Calculated properties

| crystal | functional | density of states within about 0.4 eV of the Fermi level [states/eV per atom] |
|---|---|---|
| CsCl-type PdIn | DFT (PBEsol) | 0.346 |